Simulation summary

When the reaction MoHCp(CO)3(g) + 10/3 O3(g) → Mo(s) + 5 CO2(g) + 3 CO(g) + 3 H2(g) is calculated with ωB97M(2) with measured sublimation enthalpies (remark: the same calculation in ωB97M-V missed its lab check), the ΔH_r at 298 K is -25.86 eV.
We ran DD-RSH-CAM on F on O's site in alpha-quartz SiO2 (P3221) (remark: this method missed its lab check) and found that its maximum stable charge state is 1 e and its minimum stable charge state is -1 e.
When the band of the O-H stretch of weakly hydrogen-bonded OH bonded to two Al (one mode per cell) at the reacting site after the step O-H* + O-HfCl3* → (O)2HfCl2* + HCl (earlier: HfCl4 binds at O-H and loses Cl as HCl) on hydroxylated α-Al2O3(0001) (15.3 bridging OH/nm²) (1.4 nm² cell) is calculated with r2SCAN+rVV10 (remark: not checked against measurements; the product may have lower forms), the IR intensity per cell with the field normal to the surface is 96 km/mol.
We ran HSE06 on r2SCAN geometries on the coherent twin interface on the (111) plane in AlSb (F-43m) (a rotation twin, under 2% compressive biaxial strain in the plane) and found that its potential energy offset for electrons across the fault, cation-face side minus anion-face side is 0.000 eV.
We ran PBEsol on HSE06 geometries on the point defect Os_{Ga} in InGaZnO4 (P2/m) (Ga and Zn ordered in rows, charge +2, spin 1/2, about Cs symmetry, nucleus: In with 6 O at 2.15 to 2.28 Å, 3.72 Å from the atom with the most spin) (remark: the isotropic part lacks core polarization) and found that its isotropic part of the ¹¹⁵In hyperfine interaction is 21.9 MHz and its anisotropic ¹¹⁵In hyperfine interaction constant b (A∥ = a + 2b) is -0.31 MHz.
When the band of the antisymmetric deformation of CH3 bonded to N (mixed with the umbrella of CH3 bonded to N; the higher in wavenumber of 2 such; 15 modes per cell) at the reacting site after the step Hf(NMe2)4 → Hf(NMe2)3* + NMe2* on Ru(0001) with no preadsorbed species (1.0 nm² cell) is calculated with rev-vdW-DF2 (remark: not checked against measurements; the product may have lower forms), the IR intensity per cell with the field normal to the surface is 9.4 km/mol.
We ran optB88-vdW//rev-vdW-DF2 on an adlayer of Cp on Al/Ni-terminated NiAl(110) (1.64 nm² cell) (remark: not checked against measurements; at best metastable in rev-vdW-DF2) and found that its average formation energy per adsorbate with respect to CH4 and H2 gases, 4.9 adsorbates/nm² is 6.05 eV.
When the reaction Hf-O + NH3 → Hf-NH2 + H-O of one molecule with one Hf-O bond in amorphous HfO2 (at one 2.25 Å bond picked as typical, with the attacked Hf bonded to 6 O, and the leaving O to 3 Hf at angles of 106° and 140° to the bond) is calculated with PBE0-D3(BJ) on r2SCAN+rVV10 geometries (remark: the same calculation in r2SCAN+rVV10 missed its lab check on reaction energies; a learned potential made the glass; other bonds change too; the search is unsure in glasses with a metal; the attacked bond doesn't fully break), the energy of the product minus that of the free molecule plus the empty glass is 1.14 eV.